DFT results

Within r²SCAN, V5Mn4Rh (P4/mmm) is found to have a perceptual lightness L* of 76, a CIELAB a* (+ red, − green) of 3, a yellowness (b*) of 1 and a chroma (C*ab) of 3. Within r²SCAN, Zn5Cu2Ru (I4/mmm, tetragonal) is found to have a perceptual lightness L* of 75, a CIELAB a* (+ red, − green) of 6, a yellowness (b*) of -4 and a chroma (C*ab) of 7. Al5ZnRu6 (Immm, orthorhombic) was studied in r²SCAN, where its perceptual lightness L* equals 69, its CIELAB a* (+ red, − green) equals 31, its yellowness (b*) equals 8 and its chroma (C*ab) equals 31. Within r²SCAN, Ta3Mo2Au (P4/mmm) is found to have a perceptual lightness L* of 81, a CIELAB a* (+ red, − green) of 0.00, a yellowness (b*) of 4 and a chroma (C*ab) of 4. NiRh4In5 (P4/mmm) was studied in r²SCAN, where its perceptual lightness L* equals 74, its CIELAB a* (+ red, − green) equals 1, its yellowness (b*) equals 6 and its chroma (C*ab) equals 6. ZnLa5Te4 (I4/m, tetragonal) was studied in r²SCAN+rVV10, where its perceptual lightness L* equals 56, its CIELAB a* (+ red, − green) equals 16, its yellowness (b*) equals 5 and its chroma (C*ab) equals 16. Ga4WTi5 (P4/mmm, tetragonal) was studied in r²SCAN, where its perceptual lightness L* equals 78, its CIELAB a* (+ red, − green) equals 1, its yellowness (b*) equals 2 and its chroma (C*ab) equals 2. Within r²SCAN, Tm5Si3C (P63/mcm) is found to have a perceptual lightness L* of 73, a CIELAB a* (+ red, − green) of -4, a yellowness (b*) of -2 and a chroma (C*ab) of 4. Within r²SCAN, Cr2MnZn (P4mm) is found to have a perceptual lightness L* of 74, a CIELAB a* (+ red, − green) of 0.00, a yellowness (b*) of -2 and a chroma (C*ab) of 2. HfSc5N5 (C2/m, monoclinic) was studied in r²SCAN, where its perceptual lightness L* equals 63, its CIELAB a* (+ red, − green) equals 4, its yellowness (b*) equals 28 and its chroma (C*ab) equals 28. elemental iron (Fd-3m, cubic) was studied in r²SCAN, where its perceptual lightness L* equals 81, its CIELAB a* (+ red, − green) equals 4, its yellowness (b*) equals 11 and its chroma (C*ab) equals 12. ZnAu5 (P4/mmm, tetragonal) was studied in r²SCAN, where its perceptual lightness L* equals 89, its CIELAB a* (+ red, − green) equals 8, its yellowness (b*) equals 23 and its chroma (C*ab) equals 25. Within r²SCAN+rVV10, InCu3Te4 (P-4m2, tetragonal) is found to have a perceptual lightness L* of 54, a CIELAB a* (+ red, − green) of -6, a yellowness (b*) of 2 and a chroma (C*ab) of 7. Within r²SCAN, InCu2LaGe (P4/nmm, tetragonal) is found to have a perceptual lightness L* of 75, a CIELAB a* (+ red, − green) of -1, a yellowness (b*) of 2 and a chroma (C*ab) of 2. GaIr2MgSc4 (R-3m, rhombohedral) was studied in r²SCAN, where its perceptual lightness L* equals 68, its CIELAB a* (+ red, − green) equals 5, its yellowness (b*) equals -1 and its chroma (C*ab) equals 5. Within r²SCAN, BiSn3Rh4Sr2 (P-4m2, tetragonal) is found to have a perceptual lightness L* of 77, a CIELAB a* (+ red, − green) of 4, a yellowness (b*) of 7 and a chroma (C*ab) of 8. Within r²SCAN, PdNi2B (Cmcm, orthorhombic) is found to have a perceptual lightness L* of 82, a CIELAB a* (+ red, − green) of -1, a yellowness (b*) of 9 and a chroma (C*ab) of 9. ZnRu4Sc5 (P4/mmm, tetragonal) was studied in r²SCAN, where its perceptual lightness L* equals 71, its CIELAB a* (+ red, − green) equals -4, its yellowness (b*) equals 1 and its chroma (C*ab) equals 4. AuLaSi3 (I4mm, tetragonal) was studied in r²SCAN, where its perceptual lightness L* equals 82, its CIELAB a* (+ red, − green) equals -1, its yellowness (b*) equals 1 and its chroma (C*ab) equals 1. ZnIrGe2 (Cmcm, orthorhombic) was studied in r²SCAN, where its perceptual lightness L* equals 76, its CIELAB a* (+ red, − green) equals -2, its yellowness (b*) equals 3 and its chroma (C*ab) equals 4. Within r²SCAN, La3Zn4Sn4 (Immm) is found to have a perceptual lightness L* of 76, a CIELAB a* (+ red, − green) of -1, a yellowness (b*) of -2 and a chroma (C*ab) of 2. Within r²SCAN, Zn5PdSc2 (Cmcm, orthorhombic) is found to have a perceptual lightness L* of 81, a CIELAB a* (+ red, − green) of 1, a yellowness (b*) of 7 and a chroma (C*ab) of 7. Within r²SCAN, Zn17MgY (R3m, rhombohedral) is found to have a perceptual lightness L* of 87, a CIELAB a* (+ red, − green) of -1, a yellowness (b*) of -3 and a chroma (C*ab) of 3. Within r²SCAN+rVV10, LaIrI (P-3m1) is found to have a perceptual lightness L* of 68, a CIELAB a* (+ red, − green) of 1, a yellowness (b*) of -2 and a chroma (C*ab) of 3.